Task: estimate the DD-PBE0 on HSE06 geometries result for a pair made of Si substituting for Y and an Y monovacancy in cubic Y₂O₃ (No. 206) (charge -1, spin 1/2, on the Y site with 6 O at a mean 2.28 Å and the Y site with 6 O at a mean 2.28 Å, about C1 symmetry, nucleus: Y with 6 O at 2.24 to 2.35 Å, 5.32 Å from the atom with the most spin) (remark: this charge is never the stable one; the isotropic part lacks core polarization).
Answer: A_iso(⁸⁹Y) -0.66 MHz and ⁸⁹Y uniaxial hyperfine constant (A∥ − a_iso)/2 -0.17 MHz